First-principles data

| Compound | Space group | System | Functional | Remark | Result |
|---|---|---|---|---|---|
| YSi2TaO8 | No. 119 | - | PBEsol | without LO-TO splitting | highest Γ-point phonon frequency 1046 cm-1 |
| LiCH3S3 | Pna21 | - | r2SCAN+D4 | - | E_form -0.30 eV per atom |
| ordered Sn0.75Si0.25Se2 | No. 164 | under biaxial strain of -1.5% in the (0001) plane | PET-MAD-S 1.6+D3(BJ) (machine-learned potential) | - | elastic strain energy 5.023 meV/atom; mean in-plane stress (negative in compression) -2.164 GPa |
| SnSiGe8C2 | Cm | +0.8% biaxial strain in the (010) plane | PBEsol | - | first-shell Si bond distance (max.) 1.896 angstrom; (010) out-of-plane strain -0.455 % |